Computed values

Within r²SCAN, Si-site B at the Σ11 symmetric tilt grain boundary with (113) boundary plane and [1-10] tilt axis in fluorite NiSi2 (ground-state solute position, one solute per 0.72 nm² of boundary) is found to have a nearest Si neighbour distance from the B solute of 1.93 Å, a nearest Ni neighbour distance from the B solute of 2.16 Å, a Bader partial charge of the B impurity atom of -1.20 e and a B solute Voronoi volume of 10.3 Å^3.
Within r²SCAN, interstitial B at the tetragonal MoSi2(110)/Si-terminated 3C-SiC(111) coincidence interface (lowest-energy site, one solute atom per 0.71 nm², 4:9 surface unit cell match, twist angle 0.1°, SiC strain -2% and -2.3%) (remark: an idealized interface, with no sites tried inside the SiC) is found to have a nearest Si neighbour distance from the B solute of 2.01 Å, a nearest Mo neighbour distance from the B solute of 2.37 Å and a B solute Voronoi volume of 9.0 Å^3.
Within r²SCAN, B replacing Si at the (211) twin in C11b-structured MoSi2 (ground-state solute position, one solute per 0.85 nm² of boundary) is found to have a nearest Si neighbour distance from the B solute of 2.23 Å, a nearest Mo neighbour distance from the B solute of 2.32 Å, a Bader partial charge of the B impurity atom of -0.72 e and a B solute Voronoi volume of 11.9 Å^3.
Within r²SCAN, B (interstitial) at the TiSi2(001)∥TiN(111) coincidence interface (Strukturbericht C54 TiSi2, Ti-terminated TiN) (most stable site, one solute atom per 1.38 nm², matched at 7:19 surface cells, rotated by 4.2°, TiN strained by -3.1% and -3.6%, with a the shortest axis and c the longest) (remark: an idealized interface, with no sites tried inside the TiN; may not be fully relaxed; the host has moments that may be an artifact; the interface was relaxed in a higher electronic state) is found to have a nearest Si neighbour distance from the B solute of 1.92 Å, a nearest Ti neighbour distance from the B solute of 2.26 Å, a Hirshfeld magnetic moment of the B solute of 0.00 μB and a B solute Voronoi volume of 9.9 Å^3.